Simulation summary

| crystal | symmetry | system | measured | theory | calculated band-gap energy [eV] |
|---|---|---|---|---|---|
| rhombohedral potassium niobate | - | -4.5% biaxial strain parallel to (11$\bar{2}$0) | - | LDA | 1.95 |
| Sr6In2O | Fm-3m | +1% uniaxial strain along [111] | - | HSE12s | 0.00 |
| C$_4$H$_9$NO$_4$Se | Pc | -0.8% biaxial strain parallel to (001) | - | DD-r2SCANH | 7.28 |
| Si (silicon) | C2/m | - | Si (α): band gap 1.1 eV | evGW0@r2SCAN | 0.84 |